DFT results

Within r2SCAN, Sn2Ni2Cu3Ag (No. 25) is found to have a longest Ag–X distance (X = first-shell neighbor) of 2.842 Å. Nb2SrCaO6 (No. 123) was studied in SevenNet-0 (machine-learned potential), where its elastic stiffness c44 equals 38.82 GPa, its isotropic Poisson ratio (VRH) equals 0.344, its isotropic aggregate VP equals 7.200 km s⁻¹, its speed of sound (shear waves, polycrystal) equals 3.515 km s⁻¹ and its Debye temperature from elastic constants equals 494.1 K. Within r2SCAN+D3(BJ), CeOS (No. 216) (remark: doubtful) is found to have an electron effective mass of 3.32 m0. Within PBEsol, PbSnSr2O6 (No. 87) (remark: doubtful) is found to have an ε∞ (isotropic average) of 5.498 and a directionally averaged long-wavelength refractive index of 2.345. SnKCsCl6 (No. 216) (-0.8% [001] uniaxial strain) was studied in PBE, where its density equals 2.882 g/cm³, its mean nearest-neighbor separation equals 2.750 Å, its shortest bond length from Sn to its first coordination sphere equals 2.473 Å, its longest Sn–X distance (X = first-shell neighbor) equals 2.477 Å and its average transverse strain equals 0.266 %. Mg2GeSiO6 (No. 146) (R3 ordered phase, 12% dissimilar pairs) was studied in rigid-ion Morse (force field), where its average volume per atom equals 10 Å3/atom. Within r2SCAN+D3(BJ), SnCdCuO3 (No. 99) is found to have an average volume per atom of 13 Å3/atom. Within LDA (VWN), IrCo5 (C2/m) (+0.5% uniaxial strain along [100]) is found to have a density of states within about 0.2 eV of the Fermi energy of 1.473 states/eV per atom, a spin polarization ratio near the Fermi energy of -25.22 % and a largest on-site spin moment of 1.721 μB.